Simulation summary

Formula  Symmetry  Case  Functional  Remark  Vacuum work function [eV]  measured
rhodium (Rh)  Fm-3m  (430) surface plane, vicinal to (110), no surface reconstruction  DFT-PBEsol  not checked against measurements  4.66  Rh (fcc, Fm-3m): work function 4.8 eV (photoelectric)